Computed values

We ran r2SCAN on cubic Li₂YIn (space group No. 225) and found that its Y 4d PDOS at E_F (states/eV/Y atom) is 0.70, its In 5s PDOS at E_F (states/eV/In atom) is 0.001 and its In 5p PDOS at E_F (states/eV/In atom) is 0.079.
We ran r2SCAN on Nb7Pt (space group R-3m) and found that its Nb 4d PDOS at E_F (states/eV/Nb atom) is 0.53 and its Pt 5d PDOS at E_F (states/eV/Pt atom) is 0.21.
When hexagonal La₂RuIr₃ (space group No. 194) is calculated with r2SCAN, the La 5d PDOS at E_F (states/eV/La atom) is 0.25, the La 4f PDOS at E_F (states/eV/La atom) is 0.047, the Ru 4d PDOS at E_F (states/eV/Ru atom) is 0.85 and the Ir 5d PDOS at E_F (states/eV/Ir atom) is 0.46.
We ran r2SCAN on orthorhombic Sc₃Ni₂Ge₃ (space group No. 63) and found that its Sc 3d PDOS at E_F (states/eV/Sc atom) is 0.47, its Ni 3d PDOS at E_F (states/eV/Ni atom) is 0.31, its Ge 4s PDOS at E_F (states/eV/Ge atom) is 0.011 and its Ge 4p PDOS at E_F (states/eV/Ge atom) is 0.17.
We ran r2SCAN on rhombohedral Sr₃Pt₇B₂ (space group No. 166) and found that its Sr 4d PDOS at E_F (states/eV/Sr atom) is 0.15, its Pt 5d PDOS at E_F (states/eV/Pt atom) is 0.11 and its B 2p PDOS at E_F (states/eV/B atom) is 0.18.
We ran r2SCAN on orthorhombic EuNi₅As₃ (space group No. 63) and found that its Eu 5d PDOS at E_F (states/eV/Eu atom) is 0.38, its Eu 4f PDOS at E_F (states/eV/Eu atom) is 0.42, its Ni 3d PDOS at E_F (states/eV/Ni atom) is 0.59, its As 4s PDOS at E_F (states/eV/As atom) is 0.028 and its As 4p PDOS at E_F (states/eV/As atom) is 0.31.
When NbNi5Zn4 (space group P4/mmm) is calculated with r2SCAN, the Nb 4d PDOS at E_F (states/eV/Nb atom) is 0.92, the Ni 3d PDOS at E_F (states/eV/Ni atom) is 0.43 and the Zn 3d PDOS at E_F (states/eV/Zn atom) is 0.009.
When orthorhombic La₈Au₂Al (space group No. 44) is calculated with r2SCAN, the La 5d PDOS at E_F (states/eV/La atom) is 0.98, the La 4f PDOS at E_F (states/eV/La atom) is 0.12, the Au 5d PDOS at E_F (states/eV/Au atom) is 0.085 and the Al 3p PDOS at E_F (states/eV/Al atom) is 0.37.
We ran r2SCAN on hexagonal DyMn₆Sn₆ (space group No. 191) and found that its Dy 5d PDOS at E_F (states/eV/Dy atom) is 0.57, its Mn 3d PDOS at E_F (states/eV/Mn atom) is 0.67, its Sn 5s PDOS at E_F (states/eV/Sn atom) is 0.024 and its Sn 5p PDOS at E_F (states/eV/Sn atom) is 0.26.
When Ba2Ca3Pt2 (space group C2/m) is calculated with r2SCAN, the Ba 5d PDOS at E_F (states/eV/Ba atom) is 0.78, the Ca 3d PDOS at E_F (states/eV/Ca atom) is 0.29 and the Pt 5d PDOS at E_F (states/eV/Pt atom) is 0.075.
When monoclinic Mn₂ZnGa₂ (space group No. 12) is calculated with r2SCAN, the Mn 3d PDOS at E_F (states/eV/Mn atom) is 0.57, the Zn 3d PDOS at E_F (states/eV/Zn atom) is 0.008, the Ga 4s PDOS at E_F (states/eV/Ga atom) is 0.059 and the Ga 4p PDOS at E_F (states/eV/Ga atom) is 0.30.
We ran r2SCAN on rhombohedral Ta₁₂Cr (space group No. 166) and found that its Ta 5d PDOS at E_F (states/eV/Ta atom) is 0.50 and its Cr 3d PDOS at E_F (states/eV/Cr atom) is 0.66.
We ran r2SCAN on tetragonal SrY₂Sn₉ (space group No. 123) and found that its Sr 4d PDOS at E_F (states/eV/Sr atom) is 0.26, its Y 4d PDOS at E_F (states/eV/Y atom) is 0.57, its Sn 5s PDOS at E_F (states/eV/Sn atom) is 0.088 and its Sn 5p PDOS at E_F (states/eV/Sn atom) is 0.42.
We ran r2SCAN on monoclinic V₁₆SiC₄ (space group No. 12) and found that its V 3d PDOS at E_F (states/eV/V atom) is 0.79, its Si 3p PDOS at E_F (states/eV/Si atom) is 0.098 and its C 2p PDOS at E_F (states/eV/C atom) is 0.077.
When hexagonal SrRh₆Sn₃Sb (space group No. 187) is calculated with r2SCAN, the Sr 4d PDOS at E_F (states/eV/Sr atom) is 0.24, the Rh 4d PDOS at E_F (states/eV/Rh atom) is 0.42, the Sn 5s PDOS at E_F (states/eV/Sn atom) is 0.046, the Sn 5p PDOS at E_F (states/eV/Sn atom) is 0.18, the Sb 5s PDOS at E_F (states/eV/Sb atom) is 0.078 and the Sb 5p PDOS at E_F (states/eV/Sb atom) is 0.15.
When tetragonal CoPd₅Se (space group No. 123) is calculated with r2SCAN, the Co 3d PDOS at E_F (states/eV/Co atom) is 0.20, the Pd 4d PDOS at E_F (states/eV/Pd atom) is 0.32 and the Se 4p PDOS at E_F (states/eV/Se atom) is 0.51.
We ran r2SCAN on tetragonal La₈Sn₅Te (space group No. 82) and found that its La 5d PDOS at E_F (states/eV/La atom) is 1.00, its La 4f PDOS at E_F (states/eV/La atom) is 0.074, its Sn 5s PDOS at E_F (states/eV/Sn atom) is 0.008, its Sn 5p PDOS at E_F (states/eV/Sn atom) is 0.12, its Te 5s PDOS at E_F (states/eV/Te atom) is 0.008 and its Te 5p PDOS at E_F (states/eV/Te atom) is 0.049.
When orthorhombic Ca₂Fe₂O₇ (space group No. 74) is calculated with r2SCAN+U, the Ca 3d PDOS at E_F (states/eV/Ca atom) is 0.014, the Fe 3d PDOS at E_F (states/eV/Fe atom) is 0.071 and the O 2p PDOS at E_F (states/eV/O atom) is 0.23.
We ran r2SCAN on Ba5Ga6 (space group Cmmm) and found that its Ba 5d PDOS at E_F (states/eV/Ba atom) is 0.38, its Ga 4s PDOS at E_F (states/eV/Ga atom) is 0.008 and its Ga 4p PDOS at E_F (states/eV/Ga atom) is 0.41.
We ran r2SCAN on tetragonal Sc₂RhGe₂ (space group No. 127) and found that its Sc 3d PDOS at E_F (states/eV/Sc atom) is 0.80, its Rh 4d PDOS at E_F (states/eV/Rh atom) is 0.38, its Ge 4s PDOS at E_F (states/eV/Ge atom) is 0.019 and its Ge 4p PDOS at E_F (states/eV/Ge atom) is 0.13.
When trigonal Sb₂Br₉ (space group No. 164) is calculated with r2SCAN+rVV10, the Sb 5s PDOS at E_F (states/eV/Sb atom) is 0.15, the Sb 5p PDOS at E_F (states/eV/Sb atom) is 0.074 and the Br 4p PDOS at E_F (states/eV/Br atom) is 0.27.
When NiGaTe2 (space group I-42d) is calculated with r2SCAN+rVV10, the Ni 3d PDOS at E_F (states/eV/Ni atom) is 1.18, the Ga 4s PDOS at E_F (states/eV/Ga atom) is 0.031, the Ga 4p PDOS at E_F (states/eV/Ga atom) is 0.12, the Te 5s PDOS at E_F (states/eV/Te atom) is 0.026 and the Te 5p PDOS at E_F (states/eV/Te atom) is 0.35.
We ran r2SCAN on tetragonal Y₃Ir₂Pd (space group No. 123) and found that its Y 4d PDOS at E_F (states/eV/Y atom) is 0.30, its Ir 5d PDOS at E_F (states/eV/Ir atom) is 0.36 and its Pd 4d PDOS at E_F (states/eV/Pd atom) is 0.12.
We ran r2SCAN on orthorhombic Y₂GaSnGe (space group No. 59) and found that its Y 4d PDOS at E_F (states/eV/Y atom) is 0.65, its Ga 4s PDOS at E_F (states/eV/Ga atom) is 0.026, its Ga 4p PDOS at E_F (states/eV/Ga atom) is 0.29, its Sn 5s PDOS at E_F (states/eV/Sn atom) is 0.050, its Sn 5p PDOS at E_F (states/eV/Sn atom) is 0.19 and its Ge 4s PDOS at E_F (states/eV/Ge atom) is 0.025.